Simulation summary

compound, case, method, minimum non-bonding separation of adsorbate Al from surface C [Å]
AlEt3 adsorbed on a free sheet of graphene, "non-dissociative adsorption, θ = 0.77 nm⁻²", r2SCAN+rVV10, 3.36